Simulation summary

At the r²SCAN+rVV10 level, C4H3AgN2O (space group P21/c) shows an elastic constant (C44) of 20.8 GPa, an elastic constant (C55) of 31.3 GPa, an elastic constant (C66) of 11.3 GPa, an elastic constant (C15) of -18.8 GPa, an elastic constant (C25) of -4.9 GPa and an elastic constant (C35) of -39.6 GPa.

At the r2SCAN level, PtY6Zn5 (space group Cmmm) shows an elastic constant (C11) of 129 GPa, an elastic constant (C12) of 35.9 GPa, an elastic constant (C13) of 52.8 GPa, an elastic constant (C22) of 132 GPa, an elastic constant (C23) of 50.8 GPa and an elastic constant (C33) of 113 GPa.

According to r2SCAN, Al3Sc5Ti (space group P63/mcm) has an elastic constant (C11) of 151 GPa, an elastic constant (C12) of 64.3 GPa, an elastic constant (C13) of 25.4 GPa, an elastic constant (C33) of 159 GPa and an elastic constant (C44) of 52.4 GPa.

According to r²SCAN+rVV10, CrHfSe4 (space group P2/m) has an elastic constant (C44) of 11.6 GPa, an elastic constant (C55) of 12.9 GPa, an elastic constant (C66) of 32.2 GPa, an elastic constant (C15) of 7.1 GPa, an elastic constant (C25) of -4.5 GPa and an elastic constant (C35) of -0.3 GPa.